First-principles data

crystal, space group, case, method, remark, result, expt.
W3MoS7Se, P3m1, (0001) in-plane biaxial strain of -1%, PBE+D3(BJ), -, calculated smallest direct gap 1.172 eV, -
SnPb4Ge5, I-4, -, r2SCAN, -, formation energy 0.19 eV/atom, -
Ge2Sc2STe4, Cm, -, PBE, doubtful, hole mass (harmonic mean over directions) 0.444 m_e, -
manganese diboride (MnB2), P6/mmm, "-3.6% biaxial strain in (11-20), no Poisson relaxation", optB88-vdW, not the ground state, net magnetic moment 0.55 μB/atom, "unstrained MnB2 (P6/mmm): saturation moment per atom 0.19 μB (per Mn atom, corrected for Mn3B4 impurity)"
WGeO4, P4/mmm, -, LDA (VWN), -, density of states within about 0.2 eV of the Fermi level 0.524 states/eV per atom, -
Mo2Se3Te, P-3m1, -, optB86b-vdW, -, volume 21.6 Å³/atom, -
AlB3N4, Imm2, at p = 6 GPa, r2SCAN+D3(BJ)-ATM, -, mean electron effective mass 0.51 m_e, -
ReMoS4, -, "sheet, +0.8% uniaxial strain in its plane, at right angles to a shortest lattice vector", PBEsol, -, lattice constant a 3.078 Å; lattice constant b 5.499 Å; mean distance to the nearest neighbour 2.379 Å; height between the outermost atoms 3.287 Å; shortest distance from Mo to its first shell of neighbours 2.389 Å; longest distance from Mo to its first shell of neighbours 2.447 Å, -